Computed values

Formula  Case  Theory  Remark  Mean energy change of the reaction on going from zero to this coverage [eV]
initially bare monoclinic ZrO2(-111), after replacing 6.8 O per nm² by 2 Cl each  reaction O(surface) + Cl2(g) → 2 Cl(surface) + 1/2 O2(g), 1.33 nm² cell  RPBE//r2SCAN+rVV10  not checked against measurements; a rebuilt layer, which a real surface needn't reach  0.24
HCl/Si(100) at a coverage of 0.8 HCl per nm², starting from the clean p(2×2) buckled-dimer surface  reaction HCl(g) → HCl(surface, split or whole), 1.18 nm² supercell  RPBE//r2SCAN+rVV10  r2SCAN+rVV10 missed its lab check on metals  -2.32
hydroxylated monoclinic HfO2(-111) with 2.3 terminal and 2.3 bridging OH per nm², after adsorption of 0.8 HCl per nm²  reaction HCl(g) → HCl(surface, split or whole), 1.31 nm² supercell  RPBE//r2SCAN+rVV10  not checked against measurements  -1.27
Si0.5Ge0.5(100)-(2×1), with one H on each dimer atom, after adsorbing 13.1 O per nm²  reaction O(g) → O(surface), 1.23 nm² cell  rev-vdW-DF2//r2SCAN+rVV10  r2SCAN+rVV10 missed its lab check on metals; a rebuilt layer, which a real surface needn't reach; one random arrangement of the alloy  -6.78